the dissociation of adsorbed SiH₃Cl into adsorbed SiH₂Cl and H on CH₂CHCH₂-precovered Co/Si-terminated CoSi(100) (3.4 CH₂CHCH₂/nm²) (1.17 nm² of surface per periodic cell) was studied in rev-vdW-DF2 (remark: this method missed its lab check on clean surfaces' barriers; the layer rearranges into a higher form than its reference, and a lower one may exist), where its Ea,rev (from separately adsorbed products) equals 0.66 eV, its saddle-point energy with respect to the gaseous reactant equals -0.78 eV and its transition-state destabilisation relative to the clean surface, both energies referenced to the gas (positive = less stable) equals 0.44 eV.

Within HSE06, Pdᵢ in gallium phosphide (ground-state configuration along the migration path) (remark: not checked against measurements) is found to have a V_rel (q = 0) of 9.7 Å³.

The reaction N-Zr(NEtMe)3* + N2H4 → N-Zr(NEtMe)2(NHNH2)* + HNEtMe (co-reactant's ligand exchange; following N-H* + Zr(NEtMe)4 → N-Zr(NEtMe)3* + HNEtMe; the grafted Zr is bonded to one NH and one NH2 of the surface) on β-Si₃N₄(0001) surface with 6.0 NH₂/nm² and 6.0 NH/nm² (calculated in a cell of 1.50 square nanometers) was studied in HSE06-D3(BJ)//r²SCAN+rVV10 (remark: r2SCAN+rVV10 missed its lab check on barriers), where its Ea (from the adsorbed state) equals 1.29 eV, its TS energy relative to isolated reactants equals 0.49 eV and its reverse activation energy relative to the adsorbed products equals 0.26 eV.

Within r²SCAN ΔSCF, Os on Mg's site in MgO (Fm-3m) (charge 0, atom: Mg with 6 O at 2.10 to 2.11 Å, 3.0 Å from the defect) (remark: such values missed their lab check, which had only other elements; the frozen core may make Mg's shifts 10 to 20% too large) is found to have a Mg 2p core-level shift (CLS) referenced to the ideal bulk crystal of 0.04 eV, a Mg 2p initial-state CLS vs. defect-free bulk of 0.06 eV and a final-state term of the Mg 2p CLS (referenced to the defect-free bulk) of -0.02 eV.